Simulation summary

Pb8Mg2Te5SSe4 (No. 38) by WC (remark: doubtful: it includes the strain energy of another functional's geometry) -> energy of mixing ΔE_mix (reference states: Pb4MgS3Se2 and Pb4MgTe3Se2, both in space group I4mm) 19.50 meV/atom